{"formula": "Cs4Ge3S3", "sg": "Fmm2", "xc": "DFT (LDA)", "mean density of states in a window of roughly ±0.2 eV centred on EF [states/eV per atom]": 0.276}